{"formula": "amorphous Al2O3 film surface with an areal OH density of 7.2/nm²", "case": "reaction O-[C4H12NSi]* + MoF6 → O-MoF5* + [C4H12NSi]F at a full inhibitor layer of bis(dimethylamino)dimethylsilane (bound by SiMe2(NMe2)2 + H* → SiC4H12N* + C2H7N; 1.8 per nm²), less one molecule per cell,, supercell area of 1.11 nm²", "xc": "optB88-vdW//r2SCAN+rVV10", "remark": "not checked against measurements; from a constrained structure, not a true saddle; one patch of a glass that a learned potential made; the slab has a lower form", "transition-state energy relative to the separated reactants [eV]": -0.05, "activation barrier from the adsorbed state [eV]": 1.05}
{"formula": "α-cristobalite SiO2(101) with 4.9 single silanols per nm²", "case": "reaction O-Co(C5H5)* + H2O → O-Co(OH)* + CpH (co-reactant's ligand exchange; following O-H* + CoCp2 → O-Co(C5H5)* + CpH; the grafted Co is bonded to one O and one OH of the surface), 1.63 nm² cell", "xc": "rev-vdW-DF2//r2SCAN+rVV10", "remark": "r2SCAN+rVV10 missed its lab check on barriers; a spin crossing wasn't calculated; the reference surface isn't in its lowest form; the reference surface relaxed to a lower form", "transition-state energy relative to the separated reactants [eV]": 0.39, "ΔE‡_rev (adsorbed products) [eV]": 0.45}
{"formula": "bare Ru(0001) surface", "case": "reaction [C2F3O2]* + HfCp(NMe2)3 → NMe2* + [C2F3O2]Hf(C5H5)(NMe2)2* (HfCp(NMe2)3 = (cyclopentadienyl)tris(dimethylamido)hafnium) at a full inhibitor layer of CF3COOH (bound by CF3COOH → C2O2F3* + ½ H2; 6.3 per nm²), less one molecule per cell,, supercell area of 1.57 nm²", "xc": "r2SCAN+rVV10", "remark": "not checked against measurements; from a constrained structure, not a true saddle", "transition-state energy relative to the separated reactants [eV]": 3.52}
{"formula": "non-crystalline Si3N4 with 4.3 surface NH2 and 4.3 surface NH per square nanometer", "case": "reaction N-[C2H6ClSi]* + Ru(EtCp)2 → N-Ru(EtCp)* + [C2H6ClSi]EtCp (Ru(EtCp)2 = bis(ethylcyclopentadienyl)ruthenium) at a full inhibitor layer of dichlorodimethylsilane (bound by SiMe2Cl2 + H* → SiC2H6Cl* + HCl; 2.6 per nm²), supercell area of 1.16 nm²", "xc": "rev-vdW-DF2//r2SCAN+rVV10", "remark": "not checked against measurements; from a constrained structure, not a true saddle; its edge-sharing tetrahedra may be unusually reactive; one patch of a glass that a learned potential made; the slab has a lower form", "transition-state energy relative to the separated reactants [eV]": 5.44, "activation barrier from the adsorbed state [eV]": 6.20}